First-principles data

| formula | space group | functional | result |
|---|---|---|---|
| LaFeRhGe₂ | I-4m2 | r2SCAN+DMFT at 600 K with a fixed double counting | visible light transmittance of a 10 nm metal film (DMFT) 30 %; energy gap of the paramagnetic phase in the DMFT optical-response calculation 0.0 eV; optical spectral weight ratio SW_DMFT/SW_band (0.5 eV cutoff) 86 %; α(5000 nm) from DMFT 26.0 per μm; 5000 nm optical reflectivity within DMFT 82 %; share of incident solar energy absorbed by a flat surface in DMFT 47.7 % |
| CsSbTeO₆ | Imma | r2SCAN | heat of formation -1.54 eV atom⁻¹ |